First-principles data

Crystal, Symmetry, Case, Method, Remark, Surface energy per unit area [J/m2], experiment
SrAuAg2, R3m, "(11-20) surface, 9.3 Å film", PBEsol, -, 0.83, -
tetragonal ZrV2Ru3(1 1 0) surface, "P4/mmm, No. 123", slab thickness = 6.3 Å, r²SCAN, -, 2.53, -
tetragonal Cu4As(1 0 0) surface, "I4/m, No. 87", slab thickness = 8.7 Å, PBEsol+D3(BJ), doubtful: it includes the strain energy of another functional's geometry, 2.35, -
BaIr4Si4, I4/m, "(001) surface, 8.2 Å film", PBEsol, -, 1.72, -
Sc4PdZnGa2, R-3m, "(11-20) surface, 7.0 Å film", PBEsol, -, 1.41, -
orthorhombic HgZn4S3Se2(0 1 0) surface, "Imm2, No. 44", slab thickness = 7.9 Å, HISS+SOC, doubtful: it includes the strain energy of another functional's geometry, 0.40, -
alpha-cristobalite SiO2(1 0 1) surface, "P41212, No. 92", slab thickness = 8.2 Å, rigid-ion Morse (force field), -, 1.90, SiO2 (phase not stated): mean surface energy 0.307 J/m² (silica)
Au2Cu3In, P-62m, "(10-10) surface, 8.5 Å film", PBEsol, -, 1.19, -